Compound  Space group  Case  Method  Remark  Change in the rigid work of separation per B atom (from the pure crystal's) [eV]  Peak traction (in rigid separation, estimated at r2SCAN's peak opening) [GPa]  Relative change in the peak traction (from the pure crystal's, estimated at r2SCAN's peak opening) [%]
Mo  No. 229  decohesion at a (100) layer of interstitial boron atoms, 2.52 B per nm² or 1 per 4 primitive cells of the plane, neutral cell, cut between atomic planes 1.58 Å apart  PBEsol on rescaled r2SCAN geometries  not checked against measurements; may be of another magnetic state  -1.55  40.3  -4.4